crystal, space group, functional, interband ε_2 averaged over 800–2500 nm
NiPd₂AuAl₄, "R3̄m, No. 166", r2SCAN meta-GGA, 5.5
NdCuSb2, P4/nmm, r2SCAN meta-GGA, 18